First-principles data

1. La3Cu4P4O2 in I4/mmm, r2SCAN structure: r2SCAN + SOC + Boltzmann transport with a constant relaxation time (remark: the same calculation in r2SCAN missed its lab check on Hall coefficients for a constant mean free path; a component's sign depends on the scattering that is assumed; may not be converged; so anisotropic that a polycrystal's value can lie far from the mean) ordinary R_H at 295 K (H ∥ a, low-field limit, negative if electron-like) 5.98 ×10⁻¹⁰ m³/C, low-field ordinary Hall coefficient R_H at 295 K for B ∥ c -1.99 ×10⁻¹⁰ m³/C, orientation-averaged normal Hall coefficient at 295 K (low field, negative for n-type conduction) 3.32 ×10⁻¹⁰ m³/C
2. self-localized holes in the peroxide configuration (q = +2) in an amorphous In-Zn-O network with 1 In to every 1 Zn, on atoms within a few Å of an O site at the top of the valence band, originally bonded to Zn at 1.91 Å, Zn at 1.95 Å, In at 2.09 Å: r²SCAN (remark: a learned potential made the glass; not checked against measurements, and a related check on crystals missed; one site in one model; the holes would rather be in the valence band) trap depth E_c − E_t (2+/0) 1.33 eV, trap level E_t − E_v (2+/0) -0.44 eV
3. CrB-type NbB in Cmcm, r2SCAN structure, axes c < a < b: PBEsol + Boltzmann transport with a constant mean free path (remark: the same calculation in r2SCAN missed its lab check) ordinary R_H at 295 K (H ∥ a, low-field limit, negative if electron-like) -5.10 ×10⁻¹⁰ m³/C, initial slope dρ_H/dB of the ordinary Hall resistivity for B ∥ b at 295 K (negative if electron-like) -3.78 ×10⁻¹⁰ m³/C, low-field ordinary Hall coefficient R_H at 295 K for B ∥ c -8.05 ×10⁻¹⁰ m³/C, orientation-averaged normal Hall coefficient at 295 K (low field, negative for n-type conduction) -5.64 ×10⁻¹⁰ m³/C
4. dissociative electron ionisation of an isolated CoOCl2 molecule into CoOCl⁺, atomic chlorine and 2 outgoing electrons: CCSD(T)//ωB97X-D3(BJ) (remark: not checked against measurements; some of this molecule's thresholds have a large triples correction; a ground state's spin is unsure; spin-contaminated) 0 K thermochemical threshold energy 12.79 eV
5. 2×1-reconstructed (100) face of silicon with each row consisting of identically oriented OH–Si–Si–H dimers, band of the symmetric Si-O stretch of O bonded to two Si (mixed with the symmetric Si-C stretch of CH3 bonded to Si; motion of the slab's own bonds; one mode per cell) at the reacting site after the step O-H* + SiMe3(NMe2) → O-SiMe3* + HNMe2, 1.2 nm² cell: GGA-PBEsol (remark: the product may have lower forms) band position (harmonic approximation) 537 cm^-1
6. NiSi(111), Ni/Si-terminated: cyclo[C(CH2CH3)(SiH3)CHCHCHCH]* → cyclo[C(CH2CH3)(SiH2)CHCHCHCH]* + H*: harmonic transition-state theory on optB88-vdW//rev-vdW-DF2 (remark: the same calculation in rev-vdW-DF2 missed its lab check on barriers; no saddle, as the path falls straight to the products) 200 °C forward rate constant, log10(k/s⁻¹) 10.3, 300 °C forward rate constant, log10(k/s⁻¹) 10.7, 400 °C forward rate constant, log10(k/s⁻¹) 11.0, log10(k_rev/s⁻¹) at 300 °C, per site at unit coverages 4.2, log10 of the reaction probability per gas-surface collision at 300 °C 0.0
7. AlN (aluminum nitride), cadmium dopant on an aluminum site (CdAl), in its lowest form at each charge: r²SCAN (remark: not checked against measurements) min eig(P_ij), elastic dipole tensor, q = +1, E_F − E_VBM = 0 (positive for expansion) 8.0 eV, intermediate principal value of the elastic dipole tensor (positive = expansive) for charge state +1, Fermi level at the VBM 13.9 eV, largest principal value of the elastic dipole tensor in charge state +1 with the Fermi level at the VBM (positive for lattice expansion) 17.0 eV
8. the reaction CH3CC* + O* → CH2CC* + OH* on Ni(111): harmonic transition-state theory on r2SCAN+rVV10//rev-vdW-DF2 (remark: the same calculation in rev-vdW-DF2 missed its lab check on barriers) log10 of the forward rate constant in site⁻¹ s⁻¹ at 200 °C and unit coverages 1.7, log10 of the forward rate constant in site⁻¹ s⁻¹ at 300 °C and unit coverages 3.6, log10 of the forward rate constant in site⁻¹ s⁻¹ at 400 °C and unit coverages 5.0, log10(k_rev/s⁻¹) at 300 °C, per site at unit coverages 4.8
9. non-crystalline Al2O3 with 7.2 surface OH groups per square nanometer, reaction O-[C2H5]* + MoO2Cl2 → O-MoOCl2(O[C2H5])* at a full inhibitor layer of iodoethane (bound by EtI + H* → C2H5* + HI; 4.5 per nm²), less one molecule per cell,, 1.11 nm² cell: r2SCAN+rVV10 (remark: not checked against measurements; one patch of a glass that a learned potential made; the slab has a lower form) E_TS relative to the separated reactants 1.47 eV, activation barrier from the adsorbed state 2.65 eV, ΔE_r for forming the adsorbed products from the non-interacting reactants -0.86 eV
10. Ti(CH3C(CH2)CH3)CpCl2 adsorbed on Al-terminated Al3Ti(110): optB88-vdW//rev-vdW-DF2 (remark: the same calculation in rev-vdW-DF2 missed its lab check; some starts fell apart, so it may be short-lived) reaction energy to form it from solid titanium and gaseous CH4, HCl and H2 4.16 eV
11. gas-phase GaF3 + BH3 ligand-exchange product complex before dissociation into GaHF2 and BH2F, singlet: r2SCAN-D4//ωB97X-D3(BJ) (remark: not checked against measurements) enthalpy relative to the separated reactants at 298 K -186.0 kJ mol⁻¹
12. alpha-quartz SiO2 in P3221, Al on Si's site next to C on Si's site, charge +1, spin 1, about C1 symmetry: PBEsol on HSE06 geometries N↑ − N↓ summed over all Al atoms -0.01 electrons, N↑ − N↓ summed over all C atoms 0.00 electrons, N↑ − N↓ summed over all O atoms 2.03 electrons, N↑ − N↓ summed over all Si atoms -0.02 electrons
13. dissociative electron ionisation of an isolated CHFCl molecule into CHCl⁺, atomic fluorine and 2 outgoing electrons: CCSD(T)//ωB97X-D3(BJ) (remark: not checked against measurements) 0 K thermochemical threshold energy 13.91 eV
14. ordered PbZr0.5Ti0.5O3 in R3m, arsenic dopant on a lead site (AsPb), on the 3a site with 9 O neighbours at a mean 2.77 Å, with the pure elements as reservoirs: rev-vdW-DF2 with HSE06 band edges (remark: not checked against measurements) defect formation energy at mid-gap 0.62 eV, defect charge state q (E_F at midgap) 1 e
15. ZnInGaO4 (zinc indium gallium oxide) in R3m, sodium dopant on a gallium site (NaGa), ordered model, charge -2, no free-carrier scattering, 1e20 defects/cm³, averaged over directions: PBEsol (partly with r2SCAN force constants) + T-matrix and Boltzmann transport (remark: the same calculation in r2SCAN missed its lab check on dopants that give free carriers; the defect's scattering is probably a little low; the real, disordered material conducts heat much less well) κ_lat(200 K) 31.9 W m⁻¹ K⁻¹, κ_lat(400 K) 14.3 W m⁻¹ K⁻¹, κ_lat(600 K) 9.24 W m⁻¹ K⁻¹
16. hydroxylated wurtzite ZnO(0001), with 5.6 bridging OH per nm², reaction OH* + aniline → NHPh* + H2O, 1.08 nm² cell: r2SCAN+rVV10 (remark: not checked against measurements; the polar slab has an unscreened field) ΔE_r for forming the adsorbed products from the non-interacting reactants -1.34 eV, reaction energy between isolated reactants and isolated products -0.31 eV, desorption energy of the gaseous by-product 1.03 eV